DFT results

Q: What does HSE06 give for Mn4FeNi3Ge4 in Imm2 (remark: doubtful: it includes the strain energy of another functional's geometry)?
A: The energy of mixing from MnFeGe and MnNiGe in the P63/mmc structure is -9.284 meV/atom.